- Rh(111) (clean surface), surface Rh atom (bonded to H and 9 Rh, and to Si of the adsorbate; 0.1 Å above the adsorbate-free surface's top heavy atom) beside the adsorbed product of the step SiH2Cl* → SiH2* + Cl* (earlier: SiH2Cl2 dissociates at its bond to Cl), surface coverage 1.01 nm⁻²: RPBE ΔSCF on r2SCAN+rVV10 geometries (remark: its lab check passed, but had no case like this; the product may have lower forms) core-level Rh 3d5/2 binding energy (from the Fermi level, calibrated to one measured line) 307.08 eV, core-level Rh 3d5/2 binding-energy shift (relative to the substrate's own line) -0.14 eV